First-principles data

ZnSiSb2 [I-42d]
functional: hybrid DFT (HSE06)
calculated largest gap near EF: 1.220 eV
calculated E_gap (HOMO-LUMO): 1.220 eV

LaY2Lu3O9 [Cm], neutral Lu vacancy (site 2 of 3), 30-atom cell
functional: hybrid DFT (HSE06)
calculated largest gap near EF: 2.952 eV
calculated E_gap (HOMO-LUMO): 1.596 eV
M_tot per cell: 3 Bohr magnetons
highest spin magnetic moment among all atomic sites: 0.855 Bohr magnetons